Computed values

compound; case; theory; remark; ferroelectric polarization Ps along c, half of the total reversal 2P_s [μC/cm²]
Pca2₁ ZrO2; (101) film at -2% biaxial strain, uniform polarization reversal through the tetragonal structure; DFT-r2SCAN; not checked against measurements; 56.4
wurtzite AlN doped with 8.33% Y on the cation sites; (0001) film at -3% biaxial strain, one quasi-random Al44Y4N48 cell, uniform polarization reversal through the layered hexagonal structure; DFT-PBEsol; -; 141.8
O-doped wurtzite AlN with O on 6.25% of anion sites and charge-compensating vacancies on 2.08% of cation sites; (0001) film at +2% biaxial strain, Al47N45O3 cell, uniform polarization reversal through the layered hexagonal structure; DFT (LDA); -; 121.5